DFT results

compound	symmetry	case	theory	remark	formation energy per atom [eV per atom]	observed
RhCs2I5	P4/mmm, tetragonal	-	r2SCAN	-	-1.16	-
NbTiSb	I4/mmm, tetragonal	-	PET-OMat-S (machine-learned potential)	-	-0.37	-
Sn3Ag2	P6_3/mmc, hexagonal	-	GAM	doubtful: it includes the strain energy of another functional's geometry	0.22	-
In2Mg2O5	P6_3/mmc, hexagonal	-	SCAN	doubtful: it includes the strain energy of another functional's geometry	-2.27	-
C15 Co2Ti	Fd-3m, cubic	-	TM	-	-0.28	-
ordered Hf0.5Zr0.5O3	Pm, monoclinic	-	LDA	doubtful: it includes the strain energy of another functional's geometry	-2.79	-
CuPt2Cr	P4/mmm, tetragonal	-	LDA	doubtful: it includes the strain energy of another functional's geometry	-0.18	-
Na2LiMnH6	P-3m1	-	PBEsol	-	-0.18	-
In4AuLiCa2	Amm2, orthorhombic	-	r2SCAN	-	-0.53	-
Ge2SnTe4	C2/m	-	GAM	-	0.01	-
Hf2CoGe	P21/m	-	SevenNet-0 (machine-learned potential)	doubtful: it relaxed to a cell whose proportions differ from the given one's by over 8%	-0.62	-
Zr2ZnAl	Pmmm	-	LDA	-	-0.38	-
carbon dioxide	P4_2/mnm, tetragonal	P42/mnm before relaxation	GAM	doubtful: it includes the strain energy of another functional's geometry	-1.31	-
wurtzite cadmium sulfide	P6_3mc, hexagonal	-	PBEsol	-	-0.64	formation enthalpy = -144.3 kJ/mol (wurtzite, 298 K)
Ti2HfC2	P6_3/mmc, hexagonal	-	MACE-MPA-0 (machine-learned potential)	-	-0.75	-
NbVI6	P-31m	-	rev-vdW-DF2	-	-0.81	-